DFT results

Q: What does r2SCAN on HSE06 geometries give for interstitial O in HfO2 [Pca21] (charge -1, spin 1/2, about C1 symmetry, nucleus: Hf with 8 O at 2.06 to 2.49 Å, 2.1 Å from the atom with the most spin) (remark: this charge is never the stable one; the electron may be partly the host's own; the isotropic part lacks core polarization)?
A: The ¹⁷⁷Hf isotropic hyperfine parameter a_iso is -24.0 MHz and the ¹⁷⁷Hf anisotropic hyperfine parameter b (A∥ = a + 2b) is 0.91 MHz.